At the r2SCAN meta-GGA level, a neutral missing carbon atom (v_C) (site 2 of 3) in ordered Hf0.8Ti0.2C (R-3m, rhombohedral) (40-atom supercell) shows a density of states within about 0.4 eV of the Fermi level of 0.158 states/eV per atom.

According to r²SCAN+SOC, Zr2W2C3 (R3m, rhombohedral) has a density of states within about 0.4 eV of the Fermi level of 0.369 states/eV per atom.

At the DFT (PBEsol) level, a neutral missing platinum atom (v_Pt) (site 1 of 3) in Pt3PdSi4 (Pm, monoclinic) (32-atom supercell) shows a density of states within about 0.4 eV of the Fermi level of 0.258 states/eV per atom.

According to SCAN, CdO (Fm-3m) has a density of states within about 0.4 eV of the Fermi level of 0.255 states/eV per atom.

At the LAK level, MoAsP (Cm) shows a density of states within about 0.4 eV of the Fermi level of 0.269 states/eV per atom.

According to DFT (PBE), Si3C (P-4m2, tetragonal) has a density of states within about 0.4 eV of the Fermi level of 0.144 states/eV per atom.

According to DFT (PBE), Zn substituting for Co in Fe2CoNi (P4/mmm) (25% Zn) has a density of states within about 0.4 eV of the Fermi level of 1.104 states/eV per atom, a spin polarisation near the Fermi level of -70.64 %, a net spin moment of the cell of 29.39 μB and a largest spin moment on one atom of 2.705 μB.

At the DFT (PBEsol) level, InBi (P4/nmm, tetragonal) shows a density of states within about 0.4 eV of the Fermi level of 0.341 states/eV per atom.

At the TPSS level, Hf3Si2 (P4/mbm) shows a density of states within about 0.4 eV of the Fermi level of 0.660 states/eV per atom.

According to GFN1-xTB (tight binding), P substituting for Ge (next to 4 Si) in Si7C3Ge4 (R3m) (8.33% P) has a density of states within about 0.4 eV of the Fermi level of 0.132 states/eV per atom.

According to DFT (PBEsol), antimony on the arsenic site (Sb_As) in MoGaAs (Fmm2, orthorhombic) (biaxial ε∥ = +0.8% on (110), 11.1% Sb) has a density of states within about 0.4 eV of the Fermi level of 0.277 states/eV per atom.

According to DFT (PBE), Ga4Al2N5P (P3m1, trigonal) has a density of states within about 0.4 eV of the Fermi level of 0.047 states/eV per atom.